| Formula | Symmetry | Theory | Result | lab value |
|---|---|---|---|---|
| SrCaMnF6 | P312 | r2SCAN+U shifted to the HSE06 gap | real part of the refractive index at 589 nm with the electric field perpendicular to c 1.46; refractive index along the c axis at 589 nm 1.44 | - |
| Ta4V2Au3C3 | C2/c | DFT (r2SCAN) | V/N 14.0 Å3/atom | - |
| Sr2Pd4PtGe3 | P-4m2 | DFT (r2SCAN) | average atomic basin volume of strontium from Bader analysis 17.9 Å^3; average atomic basin volume of palladium from Bader analysis 20.9 Å^3; average atomic basin volume of platinum from Bader analysis 23.1 Å^3; average atomic basin volume of germanium from Bader analysis 18.5 Å^3 | - |
| NiPtCuGa | F-43m | DFT (r2SCAN) | average atomic basin volume of nickel from Bader analysis 11.5 Å^3; average atomic basin volume of platinum from Bader analysis 18.4 Å^3; average atomic basin volume of copper from Bader analysis 10.4 Å^3; average atomic basin volume of gallium from Bader analysis 10.8 Å^3 | - |
| Cr3Rh4Ir | I4/mmm | DFT (r2SCAN) | worst-axis ρ0λ 20.7 ×10⁻¹⁶ Ω m² | - |
| C6H8GdNO9S | P-1 | r2SCAN+rVV10 | average Bader charge of N -1.34 e; average Bader charge of H 0.43 e; average Bader charge of Gd 2.33 e; average Bader charge of C 0.59 e; average Bader charge of O -1.34 e; average Bader charge of S 4.08 e | - |
| C16H26N2S2 | P-1 | r2SCAN+rVV10 | average atomic basin volume of carbon from Bader analysis 9.0 Å^3; average atomic basin volume of hydrogen from Bader analysis 7.0 Å^3; average atomic basin volume of nitrogen from Bader analysis 11.2 Å^3; average atomic basin volume of sulfur from Bader analysis 26.7 Å^3 | - |
| Mn4InSnC2 | P-6m2 | DFT (r2SCAN) | maximum local spin magnetic moment μ_spin within a sphere 2.64 μ_B; energy difference E_non-AM − EAM between the most stable non-altermagnetic and altermagnetic orders -11 meV per magnetic atom | - |
| Fr2K5O2Cl3 | I4/mmm | r2SCAN+rVV10 | average atomic basin volume of francium from Bader analysis 46.1 Å^3; average atomic basin volume of potassium from Bader analysis 21.4 Å^3; average atomic basin volume of oxygen from Bader analysis 19.2 Å^3; average atomic basin volume of chlorine from Bader analysis 39.8 Å^3 | - |
| NdAuAl | Pnma | DFT (r2SCAN) | density of states at the Fermi level with spin-orbit coupling 0.69 per eV per atom | - |
| CaFeIn5 | P4/mmm | DFT (r2SCAN) | Vzz(Ca) 0.07 ×10²¹ V/m²; asymmetry parameter of the electric field gradient at Ca 0.00; Ca quadrupolar coupling constant CQ (absolute value) 0.072 MHz; highest ν_NQR(Ca) 0.016 MHz; Vzz(Fe) 1.56 ×10²¹ V/m²; asymmetry parameter of the electric field gradient at Fe 0.00 | - |
| La6Si2Sb | Immm | DFT (r2SCAN) | computed band gap with SOC 0.00 eV | - |
| La5PdAg4 | P4/mmm | DFT (r2SCAN) | CIE 1976 lightness 76; a* value -11; CIELAB b* 5; CIELAB chroma C* 12 | - |
| Gd3In5O12 | Ia-3d | DFT (r2SCAN) | n-type DOS effective mass 0.19 m₀; effective density of states for electrons at T = 300 K 2.1e+18 cm⁻³; E(next same-spin CB) − E(lowest CB) 1.95 eV; E_CBM(opposite spin) − E_CBM 0.09 eV; effective hole mass 4.6 m₀; density-of-states mass md* for holes 4.7 m₀ | - |
| Li3Cm(BO3)2 | P21/c | DFT (r2SCAN) | absolute local spin moment on curium including SOC 6.25 μ_B | - |
| Rb3CdNp2O9 | P3m1 | r2SCAN+U | total magnetic moment per atom 0.00 μB per atom | - |
| Ce3Au2Sb3 | P6_3/mmc | r2SCAN+rVV10 | V/N 27.9 Å3/atom | - |
| TaNi2Pt | I-4m2 | DFT (r2SCAN) | bulk modulus 259 GPa | - |
| BaCrSbO6 | P312 | r2SCAN+U | total magnetic moment per atom 0.00 μB per atom | - |
| C18H32CdN6O8 | C2 | r2SCAN+rVV10 | energy above hull (E_hull) 110 meV atom⁻¹; E_coh per atom 4.52 eV per atom; crystallographic density Dx 1.59 g/cc | - |
| Rb2NaInAs2 | Ibam | r2SCAN+rVV10 shifted to the HSE06 gap | computed energy difference ΔE (absorption onset minus band gap) 0.19 eV; direct absorption onset at α = 10 μm⁻¹ 2.27 eV; direct absorption coefficient at 589 nm 5.9 per μm; ideal solar cell efficiency for a 0.5 μm thick absorber with direct absorption only 27.6 % | - |
| C9H12O4 | P-1 | r2SCAN+rVV10 shifted to the HSE06 gap | direct absorption onset at α = 1 μm⁻¹ 4.81 eV; computed energy difference ΔE (absorption onset minus band gap) 0.14 eV; direct absorption onset at α = 10 μm⁻¹ 6.05 eV; direct absorption coefficient at 589 nm 0.00 per μm; ideal solar cell efficiency for a 0.5 μm thick absorber with direct absorption only 0.0 % | - |
| Sc12In3Ga | P4/mmm | DFT (r2SCAN) | bulk modulus 66 GPa | - |
| Sr6BiP2I3 | C2/m | r2SCAN+rVV10 | computed minimum direct band gap with spin-orbit coupling 0.83 eV | - |
| Co2Ni6Rh | C2/m | DFT (r2SCAN) | minimum Co–Ni interatomic distance 2.44 angstrom; dNN(Ni–Ni) 2.46 angstrom; minimum Ni–Rh interatomic distance 2.51 angstrom | - |
| K3Dy2BiTe6 | C2/m | r2SCAN+rVV10 | hole effective mass along the a axis 1.4 m₀; b-axis hole mass mh,b 1.4 m₀; mh* (⊥ ab plane) 4.0 m₀ | - |
| RbPtH2Cl8 | P-1 | r2SCAN+rVV10 | effective mass mn* for electrons 6° away from the a axis 1.5 m₀; effective mass of electrons (14° from the normal to the a–c plane) 16 m₀ | - |
| Rb2PuO2F4 | C2/m | DFT (r2SCAN) | total magnetic moment per atom 0.22 μB per atom | - |
| Sr2CaSi6 | P6/mmm | DFT (r2SCAN) | daylight transmittance of a 10 nm film 68 %; width of the hyperbolic region 0.00 eV; average interband contribution to Im(ε) in the 800–2500 nm range 31 | - |
| BiCrO3 | R-3c | r2SCAN+U | computed smallest direct gap 1.93 eV; computed band gap with SOC 1.61 eV | BiCrO3 (C2/c): band gap 2.7 eV (approximate value) |
| V7Ir | I4/mmm | DFT (r2SCAN) | enthalpy of formation -0.31 eV per atom | - |
| ScNbSi | P4/nmm | DFT (r2SCAN) | V/N 18.6 Å3/atom | - |